Calculated properties

1. cubic Rh in Fm-3m, [011] step on the (100) surface, unreconstructed, monatomic step, from vicinal (11 -1 1), terrace width 14.7 Å: LDA on rescaled PBEsol geometries (remark: such dipoles came out smaller than the few measured ones) step-edge dipole p_step per unit cell along the step (positive if the work function drops) 0.105 D
2. single Cr atom on freestanding pristine monolayer 1H-MoTe2: RPBE on r²SCAN+rVV10 geometries (remark: the same calculation in r2SCAN+rVV10 missed its lab check) E_ads at the most favorable site, referenced to the isolated atom, positive for binding 1.88 eV
3. substrate-free (010) film of beta-Ga2O3 (C2/m) made up of 7 cationic layers, clean slab, indexed to a 12.2 × 3.0 × 5.8 Å bulk cell: one-shot HSE06 on r²SCAN+rVV10 orbitals and geometries (remark: this method missed its lab check; it may have no barrier to the lower form; only metastable; the k-mesh can miss a band edge) ionisation energy from the bulk band edge (face with the higher vacuum level) 8.55 eV, ionization energy from the bulk VBM at the surface with the lower vacuum level 8.36 eV
4. aqueous conversion of [Zr(CH3O3S)(OH)3(H2O)2] (distorted octahedral, singlet, ligand bound by 1 sulfuryl O) to [Zr(CH3O3S)(OH)3(H2O)] (trigonal bipyramidal, singlet, ligand bound by 1 sulfuryl O), balanced by liquid water; ligand, in any protonation state: methanesulfonate: r²SCAN-D4/SMD//B3LYP-D4 with no outer waters (remark: not checked against measurements) standard Gibbs energy difference (products − reactants) at 25 °C 22.7 kJ/mol
5. α-cristobalite SiO2(101) surface with 4.9 single silanol groups/nm², reaction O-InMe2* + H → O-InMe(CH2)* + H2 (hydrogen abstraction by a radical; following O-H* + InMe3 → O-InMe2* + CH4; the grafted In is bonded to one O and one OH of the surface), 1.63 nm² supercell: HSE06-D3(BJ)//r²SCAN+rVV10 vacuum-referenced LUMO level of the slab after the step and desorption of any gaseous product -2.54 eV
6. midpoint structure between the AbbA BccB and AbbA CaaC registries of R-stacked bilayer InSe, under 0.5 GPa of vertical compressive stress, atomic planes lettered upward, capitals mark anions: HSE06-D3(BJ) on r²SCAN+rVV10 geometries (remark: not checked against measurements; sensitive to the layer spacing, which this method didn't relax) energy (enthalpy) relative to AbbA BccB stacking 34.62 meV per unit cell
7. non-crystalline In-Ga oxide of metal composition In:Ga = 3:1, In atom (bonded to 4 O and 2 H; to 5 O without the defect; 1.91 Å from the defect) at an O vacancy holding two H (charge 0; as two H on metals; the missing O was bonded to 3 In; nearest metals In at 1.9 Å, In at 2.1 Å, In at 2.1 Å, In at 3.7 Å and In at 3.7 Å): r²SCAN (remark: not checked against measurements; a learned potential made the glass; with the core hole its sign may differ) initial-state contribution to the In 1s binding energy shift from the average over In atoms in the defect-free film 0.32 eV, change in the atom's initial-state In 1s binding energy on introducing the defect 0.64 eV
8. gaseous Fe(CO)(NO), name: carbonyl(nitrosyl)iron: PBE0-D3(BJ)//ωB97X-D3(BJ) (remark: not checked against measurements) IP_vert 7.61 eV, electron affinity at the fixed neutral geometry 0.96 eV, EA_ad 1.23 eV
9. rhombohedral GaInO4Zn in R3m, Zr incorporated on the Zn sublattice (Zr_Zn), ordered model, q = +2, n_def = 1×10²⁰ cm⁻³, without phonon-carrier scattering: HSE06 (partly with r²SCAN force constants) + T-matrix and Boltzmann transport (remark: the same calculation in r2SCAN missed its lab check on dopants that give free carriers; the defect's scattering is probably a little low; the real, disordered material conducts heat much less well) mean phonon-defect scattering rate τ⁻¹ at a frequency of 0.5 THz 0.015 ns⁻¹, mean phonon-defect scattering rate τ⁻¹ at a frequency of 1 THz 0.22 ns⁻¹, mean phonon-defect scattering rate τ⁻¹ at a frequency of 1.5 THz 1.3 ns⁻¹, mean phonon-defect scattering rate τ⁻¹ at a frequency of 2 THz 6.9 ns⁻¹, mean phonon-defect scattering rate τ⁻¹ at a frequency of 3 THz 50 ns⁻¹, mean phonon-defect scattering rate τ⁻¹ at a frequency of 4 THz 29 ns⁻¹
10. clean α-Al2O3(0001), surface Al atom (bonded to 3 O, and to O of the adsorbate; 0.3 Å above the adsorbate-free surface's top heavy atom) beside intact adsorbed H2O2, adsorbate coverage of 0.73 per nm²: PBEsol ΔSCF on r²SCAN+rVV10 geometries Al 2p3/2 CLS relative to the substrate component 0.25 eV
11. amorphous Al2O3 with an amorphous ZrO2 overlayer, Al atom (bonded to 3 O at 1.82 to 1.98 Å and 1 Al at 2.77 Å; 1.4 Å from the defect's centre; 2.9 Å into the amorphous Al2O3 from the interface) at an O vacancy (charge 0; 3.1 Å into the amorphous Al2O3 from the interface) in a stack: HSE06 ΔSCF (remark: atoms' shifts narrowly missed their lab check; one small model of the interface; includes a wider rearrangement of the stack; the frozen core made Al's shifts 12% off in test molecules) core-level shift (CLS) of Al 2p from its mean binding energy inside the pristine (defect-free) amorphous Al2O3 -0.98 eV
12. second transition state in the aqueous cleavage of the Si-Si bond of SiH2(OH)-SiF3 (a cluster model of silicon) by HF, 3 further explicit waters, etchant at 1 mol/L, associative path; at this point: Si-Si breaks: ωB97M-V/SMD//B3LYP-D4 Si-Si Wiberg bond order (bond to the leaving group) 0.28, IAO-derived charge of the silicon center 1.35 e, IAO charge on the leaving Si 1.10 e
13. the gas-phase oxidative addition PtCl2(CO) + HCl → PtHCl3(CO): ωB97X-D3(BJ) chlorine–hydrogen distance across the broken bond in the product 2.74 Å, residual Cl···H Mayer bond order in the product after cleavage of that bond 0.06, newly formed Pt–Cl bond distance in the product 2.24 Å, MBO(Pt–Cl) for the new bond in the product 0.86, newly formed Pt–H bond distance in the product 1.51 Å, MBO(Pt–H) for the new bond in the product 0.90
14. pristine W(110), C atom (in C2H5Zn; bonded to 3 H and C) of reacted ZnEt2 (split into C2H5Zn (on W) and C2H5 (on W)), adsorbate coverage of 0.88 per nm²: r²SCAN ΔSCF on r²SCAN+rVV10 geometries (remark: not checked against measurements; other products may be lower; a charge-transfer final state, so the main line may lie higher) C 1s CLS (reference: C bonded to 3 H and C in gas-phase Et2Zn, work function φ of the adsorbate-free surface added) -1.18 eV, final-state (screening) part of the C 1s shift (relative to C bonded to 3 H and C in gaseous ZnEt2, after adding the adsorbate-free surface's work function) -1.82 eV
15. oxygen vacancy (V_O) close to the interface between amorphous Hf0.5Zr0.5O2 and amorphous SiO2, 2.7 Å from interface 1 in a-Hf0.5Zr0.5O2, coordinated by 2 Hf and 1 Zr: HSE (remark: one site in one model; this method missed its lab check) isotropic hyperfine coupling constant A_iso of the 177Hf nucleus with the most spin density, charge state +1 88.6 MHz
16. Si-terminated bare CoSi2(111) surface (outermost trilayer Si-Co-Si), C atom (bonded to O and W, and to Co of the surface) of intact adsorbed W(CO)6, adsorbate coverage of 0.91 per nm²: r²SCAN+rVV10 (remark: partly dissociated, with a bond stretched by over 18%; at best metastable, as a reacted form is lower) internuclear distance of the carbon-oxygen bond 1.28 Å, internuclear distance of the carbon-tungsten bond 2.16 Å, d(C–Co_surf) 1.81 Å, perpendicular height above the outermost heavy atom of the adsorbate-free substrate 1.4 Å